Calculated properties

| Formula | Space group | System | Theory | Remark | Result |
|---|---|---|---|---|---|
| ZnTe | F-43m, No. 216 | cleavage fracture on (100) planes, cleaved between atomic layers 1.53 Å apart, one surface Zn-terminated and the other Te-terminated | r²SCAN+rVV10 on r²SCAN geometries | not checked against measurements | peak traction (in rigid separation, estimated at r2SCAN's peak opening) 16.7 GPa |
| BN | F-43m | cleavage on the (111) plane, cut between atomic planes 1.56 Å apart, with B outermost on one side and N on the other | r2SCAN meta-GGA | not checked against measurements | peak traction (in rigid separation) 100.2 GPa; opening at the peak traction 0.5 Å |